Formula & Space group & Case & Method & Surface energy γ [J/m²] \\
\hline
trigonal Al$_{2}$NP & P3m1 & (11$\bar{2}$0) surface, 10.5 Å thick & DFT (PBE) & 0.17 \\